Calculated properties

Calculations on CH₃C(O)₂CHC(CH₃)O* dissociation to CH₃C(O)₂CHC(CH₂)O* + H* at the (111) surface of molybdenum with harmonic transition-state theory on rev-vdW-DF2 (remark: this method missed its lab check on barriers) yield a log10 kf(200 °C) in s⁻¹ of 11.6, a log10 kf(300 °C) in s⁻¹ of 11.8, a log10 kf(400 °C) in s⁻¹ of 11.9 and a log10(k_rev/s⁻¹) at 300 °C, per site at unit coverages of 8.0. Calculations on CH₂NCH₂CH₂N* → CHNCH₂CH₂N* + H* on Al/Ni-terminated NiAl(110) with harmonic transition-state theory on rev-vdW-DF2 (remark: this method missed its lab check on barriers) yield a log10 kf(200 °C) in s⁻¹ of 6.0, a log10 kf(300 °C) in s⁻¹ of 7.4, a log10 kf(400 °C) in s⁻¹ of 8.3 and a log10(k_rev/s⁻¹) at 300 °C, per site at unit coverages of 6.0. With harmonic transition-state theory on optB88-vdW//rev-vdW-DF2, we obtain for the reaction Ru(EtCp)(dmpd)* → Ru(EtCp)* + dmpd* on Ru(10-11) (dmpd: 2,4-dimethylpentadienyl) (remark: the same calculation in rev-vdW-DF2 missed its lab check on barriers; the path may rise further; only an estimate, as no saddle converged) a log10 kf(200 °C) in s⁻¹ of 8.0, a log10 kf(300 °C) in s⁻¹ of 8.8, a log10 kf(400 °C) in s⁻¹ of 9.4, a log10(k_rev/s⁻¹) at 300 °C, per site at unit coverages of -20.8 and a reactive sticking coefficient at 300 °C (log10) of 0.0. Calculations on the reaction CH3CCH3* → CH3CCH2* + H* on Al-terminated γ-TiAl(110) with harmonic transition-state theory on RPBE//rev-vdW-DF2 yield a log10 kf(200 °C) in s⁻¹ of 1.2, a log10 kf(300 °C) in s⁻¹ of 3.3, a log10 kf(400 °C) in s⁻¹ of 4.8 and a log10(k_rev/s⁻¹) at 300 °C, per site at unit coverages of 1.8. Calculations on N₂H₄* → 2 NH₂* on Rh(111) with harmonic transition-state theory on r2SCAN+rVV10//rev-vdW-DF2 (remark: the same calculation in rev-vdW-DF2 missed its lab check on barriers; the slab's lower magnetic state isn't used) yield a log10 kf(200 °C) in s⁻¹ of 8.8, a log10 kf(300 °C) in s⁻¹ of 9.5, a log10 kf(400 °C) in s⁻¹ of 10.1, a log10(k_rev/s⁻¹) at 300 °C, per site at unit coverages of -3.4 and a reactive sticking coefficient at 300 °C (log10) of 0.0. With harmonic transition-state theory on RPBE//rev-vdW-DF2, we obtain for CH₃C(CH)CH₂* + O* -> CH₃C(CH)CH* + OH* on W (110) a log10 of the forward rate coefficient in s⁻¹ per surface site at 200 °C, for unit coverages of the reactants of -0.3, a log10 of the forward rate coefficient in s⁻¹ per surface site at 300 °C, for unit coverages of the reactants of 2.1, a log10 of the forward rate coefficient in s⁻¹ per surface site at 400 °C, for unit coverages of the reactants of 3.8 and a log10(k_rev/s⁻¹) at 300 °C, per site at unit coverages of 8.3. With harmonic transition-state theory on rev-vdW-DF2, we obtain for the elementary step C₂H₂* → CHC* + H* on the Si-terminated (011) surface of IrSi (axes b < a < c) (remark: this method missed its lab check on barriers) a log10 kf(200 °C) in s⁻¹ of 1.5, a log10 kf(300 °C) in s⁻¹ of 3.6, a log10 kf(400 °C) in s⁻¹ of 5.2, a log10(k_rev/s⁻¹) at 300 °C, per site at unit coverages of 7.4 and a reactive sticking coefficient at 300 °C (log10) of 0.0. With harmonic transition-state theory on rev-vdW-DF2, we obtain for the dissociation of adsorbed TiF₄ into adsorbed TiF₃ and F on the Si-terminated (111) surface of C54-phase TiSi₂ with 8.8 preadsorbed Si atoms per nm² (lateral cell area: 1.36 nm²) (remark: this method missed its lab check on clean surfaces' barriers; DFT didn't follow the whole path; the saddle is mainly another motion than the bond's breaking) a log10 kf(200 °C) in s⁻¹ of 5.6, a log10 kf(300 °C) in s⁻¹ of 6.6, a log10 kf(400 °C) in s⁻¹ of 7.4, a log10(k_rev/s⁻¹) at 300 °C, per site at unit coverages of 6.7 and a reactive sticking coefficient at 300 °C (log10) of -6.6. With harmonic transition-state theory on optB88-vdW//rev-vdW-DF2, we obtain for the reaction Al(CH3)2(Cp)* → Al(CH3)(Cp)* + CH3* on Al/Ir-terminated IrAl(110) (remark: the same calculation in rev-vdW-DF2 missed its lab check on barriers; close to its periodic image, so may depend on the cell's size) a log10 kf(200 °C) in s⁻¹ of 9.3, a log10 kf(300 °C) in s⁻¹ of 10.0, a log10 kf(400 °C) in s⁻¹ of 10.4, a log10(k_rev/s⁻¹) at 300 °C, per site at unit coverages of 6.3 and a reactive sticking coefficient at 300 °C (log10) of 0.0. With harmonic transition-state theory on r2SCAN+rVV10//rev-vdW-DF2, we obtain for Ir(CH₂CHCH₂)* + O* -> Ir(CH₂CCH₂)* + OH* on Ir (211) (remark: the same calculation in rev-vdW-DF2 missed its lab check on barriers) a log10 of the forward rate coefficient in s⁻¹ per surface site at 200 °C, for unit coverages of the reactants of -4.5, a log10 of the forward rate coefficient in s⁻¹ per surface site at 300 °C, for unit coverages of the reactants of -1.5, a log10 of the forward rate coefficient in s⁻¹ per surface site at 400 °C, for unit coverages of the reactants of 0.7 and a log10(k_rev/s⁻¹) at 300 °C, per site at unit coverages of -1.3. Calculations on the reaction CO* → C* + O* on Si-terminated CoSi2(111) precovered with 16.1 Si per nm² (1.12 nm² cell) with harmonic transition-state theory on r2SCAN+rVV10//rev-vdW-DF2 (remark: the same calculation in rev-vdW-DF2 missed its lab check on clean surfaces' barriers) yield a log10 kf(200 °C) in s⁻¹ of -5.6, a log10 kf(300 °C) in s⁻¹ of -2.6, a log10 kf(400 °C) in s⁻¹ of -0.5 and a reactive sticking coefficient at 300 °C (log10) of -15.6. Calculations on the reaction CH2CCHCCH* → CH2CCHCC* + H* on Al/Rh-terminated RhAl(110) with harmonic transition-state theory on r2SCAN+rVV10//rev-vdW-DF2 (remark: the same calculation in rev-vdW-DF2 missed its lab check on barriers) yield a log10 kf(200 °C) in s⁻¹ of 1.3, a log10 kf(300 °C) in s⁻¹ of 3.4, a log10 kf(400 °C) in s⁻¹ of 4.9, a log10(k_rev/s⁻¹) at 300 °C, per site at unit coverages of 6.9 and a reactive sticking coefficient at 300 °C (log10) of 0.0. With harmonic transition-state theory on RPBE//rev-vdW-DF2, we obtain for the reaction cyclo[CH(SiH2)CHCHCHCH]* → (Cp)* + SiH2* on Si-terminated hexagonal MoSi2(10-11) (remark: no saddle was found on the path) a log10 kf(200 °C) in s⁻¹ of 7.2, a log10 kf(300 °C) in s⁻¹ of 8.6, a log10 kf(400 °C) in s⁻¹ of 9.7 and a log10(k_rev/s⁻¹) at 300 °C, per site at unit coverages of 7.3. Calculations on Al–Cl bond scission on Al-terminated Al₃Ta(110) (*Al(N(CH₃)₂)Cl₂ → *Al(N(CH₃)₂)Cl + *Cl) with harmonic transition-state theory on RPBE//rev-vdW-DF2 yield a log10 kf(200 °C) in s⁻¹ of 8.4, a log10 kf(300 °C) in s⁻¹ of 9.2, a log10 kf(400 °C) in s⁻¹ of 9.8, a log10(k_rev/s⁻¹) at 300 °C, per site at unit coverages of 11.7 and a reactive sticking coefficient at 300 °C (log10) of 0.0. With harmonic transition-state theory on r2SCAN+rVV10//rev-vdW-DF2, we obtain for the reaction WOI* → WO* + I* on Si-terminated tetragonal WSi2(112) (remark: the same calculation in rev-vdW-DF2 missed its lab check on barriers; the surface itself rearranges) a log10 kf(200 °C) in s⁻¹ of 5.3, a log10 kf(300 °C) in s⁻¹ of 6.5, a log10 kf(400 °C) in s⁻¹ of 7.4 and a log10(k_rev/s⁻¹) at 300 °C, per site at unit coverages of 8.4. Calculations on the Ti(CH₃)_ads → Ti_ads + CH₃_ads step on the Al-terminated Al₃Ti(110) surface with harmonic transition-state theory on RPBE//rev-vdW-DF2 yield a log10 kf(200 °C) in s⁻¹ of 3.7, a log10 kf(300 °C) in s⁻¹ of 5.4, a log10 kf(400 °C) in s⁻¹ of 6.6 and a log10(k_rev/s⁻¹) at 300 °C, per site at unit coverages of 8.5.